{"compound": "BiSbS3", "space_group": "Pnma", "method": "r2SCAN+rVV10", "mean surface energy of the equilibrium shape [J/m²]": 0.36, "share of the equilibrium shape on its main form of face [%]": 33, "flatness of the equilibrium shape": 1.58, "elongation of the equilibrium shape": 1.07, "sphericity of the equilibrium shape": 0.88, "formation energy of a 5 nm particle [eV per atom]": -0.308}
{"compound": "Au-Zn compound Au7Zn", "space_group": "C2/m", "method": "r2SCAN+rVV10", "mean surface energy of the equilibrium shape [J/m²]": 1.261, "flatness of the equilibrium shape": 1.01, "elongation of the equilibrium shape": 1, "sphericity of the equilibrium shape": 0.95, "formation energy of a 5 nm particle [eV per atom]": 0.105}
{"compound": "β-CaB4O7", "method": "r2SCAN meta-GGA", "mean surface energy of the equilibrium shape [J/m²]": 1.13}
{"compound": "Sc5Sb2", "space_group": "C2/c", "method": "r2SCAN+rVV10", "mean surface energy of the equilibrium shape [J/m²]": 1.17, "share of the equilibrium shape on its main form of face [%]": 18, "flatness of the equilibrium shape": 1.002, "elongation of the equilibrium shape": 1.05, "sphericity of the equilibrium shape": 0.96, "formation energy of a 5 nm particle [eV per atom]": -0.441}
{"compound": "ordered Mg0.2Zn0.8Te", "space_group": "I-4", "method": "r2SCAN+rVV10", "mean surface energy of the equilibrium shape [J/m²]": 0.44, "share of the equilibrium shape on its main form of face [%]": 65, "flatness of the equilibrium shape": 1, "elongation of the equilibrium shape": 1.01, "sphericity of the equilibrium shape": 0.91, "formation energy of a 5 nm particle [eV per atom]": -0.517}
{"compound": "Hf2Si", "space_group": "I4/mcm", "method": "r2SCAN meta-GGA", "mean surface energy of the equilibrium shape [J/m²]": 2.303, "flatness of the equilibrium shape": 1.04, "elongation of the equilibrium shape": 1, "sphericity of the equilibrium shape": 0.96, "formation energy of a 5 nm particle [eV per atom]": -0.455}
{"compound": "GdSc2N3 (gadolinium scandium nitride)", "space_group": "P-3m1", "method": "r2SCAN meta-GGA", "mean surface energy of the equilibrium shape [J/m²]": 1.106, "share of the equilibrium shape on its main form of face [%]": 100, "flatness of the equilibrium shape": 1, "elongation of the equilibrium shape": 1, "sphericity of the equilibrium shape": 0.81, "formation energy of a 5 nm particle [eV per atom]": -1.841}
{"compound": "TaGe (tantalum germanide)", "space_group": "Pnma", "method": "r2SCAN meta-GGA", "mean surface energy of the equilibrium shape [J/m²]": 0.902, "share of the equilibrium shape on its main form of face [%]": 43, "flatness of the equilibrium shape": 1.14, "elongation of the equilibrium shape": 1.42, "sphericity of the equilibrium shape": 0.85, "formation energy of a 5 nm particle [eV per atom]": 0.061}
{"compound": "Mg2Ag6Ga", "space_group": "P-62m", "method": "r2SCAN+rVV10", "mean surface energy of the equilibrium shape [J/m²]": 1.16, "share of the equilibrium shape on its main form of face [%]": 35, "flatness of the equilibrium shape": 1.092, "elongation of the equilibrium shape": 1, "sphericity of the equilibrium shape": 0.97, "formation energy of a 5 nm particle [eV per atom]": 0.077}
{"compound": "Ti-Sn-Bi compound Ti6SnBi", "space_group": "Amm2", "method": "r2SCAN meta-GGA", "mean surface energy of the equilibrium shape [J/m²]": 1.349, "flatness of the equilibrium shape": 1, "elongation of the equilibrium shape": 1.18, "sphericity of the equilibrium shape": 0.92, "formation energy of a 5 nm particle [eV per atom]": -0.040}
{"compound": "U-Co compound UCo2", "space_group": "Fd-3m", "method": "DFT (PBEsol)", "mean surface energy of the equilibrium shape [J/m²]": 2.462, "flatness of the equilibrium shape": 1, "elongation of the equilibrium shape": 1, "sphericity of the equilibrium shape": 0.98, "formation energy of a 5 nm particle [eV per atom]": 0.002}
{"compound": "Mn3In2Cl8 (manganese indium chloride)", "space_group": "R-3m", "method": "r2SCAN+U+rVV10", "mean surface energy of the equilibrium shape [J/m²]": 0.19, "share of the equilibrium shape on its main form of face [%]": 48, "flatness of the equilibrium shape": 2.22, "elongation of the equilibrium shape": 1, "sphericity of the equilibrium shape": 0.83, "formation energy of a 5 nm particle [eV per atom]": -1.346}
{"compound": "La2NiS", "space_group": "R-3m", "method": "r2SCAN+rVV10", "mean surface energy of the equilibrium shape [J/m²]": 0.883, "share of the equilibrium shape on its main form of face [%]": 69, "flatness of the equilibrium shape": 1, "elongation of the equilibrium shape": 1.06, "sphericity of the equilibrium shape": 0.89, "formation energy of a 5 nm particle [eV per atom]": -1.028}
{"compound": "Cu2ZrSe3 (copper zirconium selenide)", "space_group": "C2/m", "method": "r2SCAN+rVV10", "mean surface energy of the equilibrium shape [J/m²]": 0.53, "share of the equilibrium shape on its main form of face [%]": 37, "flatness of the equilibrium shape": 1.487, "elongation of the equilibrium shape": 1.3, "sphericity of the equilibrium shape": 0.86, "formation energy of a 5 nm particle [eV per atom]": -0.784}
{"compound": "NbSiAs", "space_group": "P4/nmm", "method": "r2SCAN meta-GGA", "mean surface energy of the equilibrium shape [J/m²]": 1.44, "share of the equilibrium shape on its main form of face [%]": 37, "flatness of the equilibrium shape": 1.79, "elongation of the equilibrium shape": 1, "sphericity of the equilibrium shape": 0.88, "formation energy of a 5 nm particle [eV per atom]": -0.446}
{"compound": "Ti6N5 (titanium nitride)", "space_group": "C2/m", "method": "DFT (PBEsol)", "mean surface energy of the equilibrium shape [J/m²]": 1.727, "share of the equilibrium shape on its main form of face [%]": 67, "flatness of the equilibrium shape": 1, "elongation of the equilibrium shape": 1.03, "sphericity of the equilibrium shape": 0.81, "formation energy of a 5 nm particle [eV per atom]": -1.690}
{"compound": "K2Pb2Te3 (potassium lead telluride)", "space_group": "I213", "method": "r2SCAN+rVV10", "mean surface energy of the equilibrium shape [J/m²]": 0.31, "flatness of the equilibrium shape": 1, "elongation of the equilibrium shape": 1, "sphericity of the equilibrium shape": 0.959, "formation energy of a 5 nm particle [eV per atom]": -0.699}
{"compound": "MoAlB MAB phase", "method": "r2SCAN meta-GGA", "mean surface energy of the equilibrium shape [J/m²]": 2.28, "share of the equilibrium shape on its main form of face [%]": 46, "flatness of the equilibrium shape": 1.19, "elongation of the equilibrium shape": 1.03, "sphericity of the equilibrium shape": 0.92, "formation energy of a 5 nm particle [eV per atom]": -0.269}
{"compound": "Mg-Ta-Pt compound MgTaPt6", "space_group": "Fm-3m", "method": "r2SCAN meta-GGA", "mean surface energy of the equilibrium shape [J/m²]": 2.07, "flatness of the equilibrium shape": 1, "elongation of the equilibrium shape": 1, "sphericity of the equilibrium shape": 0.93, "formation energy of a 5 nm particle [eV per atom]": -0.497}
{"compound": "MgMnO3 (magnesium manganese oxide)", "space_group": "R-3", "method": "r2SCAN meta-GGA", "mean surface energy of the equilibrium shape [J/m²]": 1.41, "share of the equilibrium shape on its main form of face [%]": 45, "flatness of the equilibrium shape": 1.41, "elongation of the equilibrium shape": 1, "sphericity of the equilibrium shape": 0.92, "formation energy of a 5 nm particle [eV per atom]": -2.344}
{"compound": "LiMn2I6 (lithium manganese iodide)", "space_group": "C2/m", "method": "r2SCAN+rVV10", "mean surface energy of the equilibrium shape [J/m²]": 0.18, "share of the equilibrium shape on its main form of face [%]": 31, "flatness of the equilibrium shape": 1.09, "elongation of the equilibrium shape": 1.13, "sphericity of the equilibrium shape": 0.92, "formation energy of a 5 nm particle [eV per atom]": -0.751}
{"compound": "Fe2Co3Si", "space_group": "P-3m1", "method": "r2SCAN meta-GGA", "mean surface energy of the equilibrium shape [J/m²]": 2.52, "flatness of the equilibrium shape": 1.02, "elongation of the equilibrium shape": 1, "sphericity of the equilibrium shape": 0.94, "formation energy of a 5 nm particle [eV per atom]": -0.112}
{"compound": "L12 Ni3In", "method": "r2SCAN meta-GGA", "mean surface energy of the equilibrium shape [J/m²]": 1.54, "share of the equilibrium shape on its main form of face [%]": 66, "flatness of the equilibrium shape": 1, "elongation of the equilibrium shape": 1, "sphericity of the equilibrium shape": 0.93, "formation energy of a 5 nm particle [eV per atom]": 0.116}
{"compound": "CaGd2Te4 (calcium gadolinium telluride)", "space_group": "C2/m", "method": "r2SCAN+rVV10", "mean surface energy of the equilibrium shape [J/m²]": 0.48, "share of the equilibrium shape on its main form of face [%]": 53, "flatness of the equilibrium shape": 1.05, "elongation of the equilibrium shape": 1.148, "sphericity of the equilibrium shape": 0.86, "formation energy of a 5 nm particle [eV per atom]": -1.569}
{"compound": "Zr3BiTe (zirconium bismuth telluride)", "space_group": "P4/nmm", "method": "r2SCAN+rVV10", "mean surface energy of the equilibrium shape [J/m²]": 0.48, "share of the equilibrium shape on its main form of face [%]": 67, "flatness of the equilibrium shape": 4.545, "elongation of the equilibrium shape": 1, "sphericity of the equilibrium shape": 0.64, "formation energy of a 5 nm particle [eV per atom]": -0.411}
{"compound": "Mn-Cu-Ga compound MnCuGa", "space_group": "Imma", "method": "r2SCAN meta-GGA", "mean surface energy of the equilibrium shape [J/m²]": 1.34, "share of the equilibrium shape on its main form of face [%]": 35, "flatness of the equilibrium shape": 1.271, "elongation of the equilibrium shape": 1.01, "sphericity of the equilibrium shape": 0.95, "formation energy of a 5 nm particle [eV per atom]": -0.017}
{"compound": "ordered Mg0.5Zn0.5Te", "space_group": "P-4m2", "system": "face: (0 0 1)", "method": "r2SCAN meta-GGA", "mean surface energy of the equilibrium shape [J/m²]": 0.34, "share of the equilibrium shape on its main form of face [%]": 62, "flatness of the equilibrium shape": 1.04, "elongation of the equilibrium shape": 1, "sphericity of the equilibrium shape": 0.91, "formation energy of a 5 nm particle [eV per atom]": -0.708}
{"compound": "Ta-Pt-Zn compound TaPt6Zn", "space_group": "P4/mmm", "method": "r2SCAN meta-GGA", "mean surface energy of the equilibrium shape [J/m²]": 2.10, "share of the equilibrium shape on its main form of face [%]": 46, "flatness of the equilibrium shape": 1, "elongation of the equilibrium shape": 1.05, "formation energy of a 5 nm particle [eV per atom]": -0.397}
{"compound": "NaGaP (sodium gallium phosphide)", "space_group": "C2/m", "method": "DFT (PBEsol)", "mean surface energy of the equilibrium shape [J/m²]": 0.38, "share of the equilibrium shape on its main form of face [%]": 40, "flatness of the equilibrium shape": 1.714, "elongation of the equilibrium shape": 1.25, "sphericity of the equilibrium shape": 0.80, "formation energy of a 5 nm particle [eV per atom]": -0.313}
{"compound": "Ca-Ag-Hg compound Ca2Ag2Hg", "space_group": "P4/mbm", "method": "r2SCAN+rVV10", "mean surface energy of the equilibrium shape [J/m²]": 0.795, "share of the equilibrium shape on its main form of face [%]": 29, "flatness of the equilibrium shape": 1, "elongation of the equilibrium shape": 1.06, "sphericity of the equilibrium shape": 0.96, "formation energy of a 5 nm particle [eV per atom]": -0.179}
{"compound": "wurtzite-stannite Cu2CdSiS4", "method": "r2SCAN+rVV10", "mean surface energy of the equilibrium shape [J/m²]": 0.546, "formation energy of a 5 nm particle [eV per atom]": -0.549}
{"compound": "ZrSe5 (zirconium selenide)", "space_group": "Cmcm", "method": "rev-vdW-DF2", "mean surface energy of the equilibrium shape [J/m²]": 0.29, "share of the equilibrium shape on its main form of face [%]": 55, "flatness of the equilibrium shape": 3.18, "elongation of the equilibrium shape": 1.44, "sphericity of the equilibrium shape": 0.70, "formation energy of a 5 nm particle [eV per atom]": -0.626}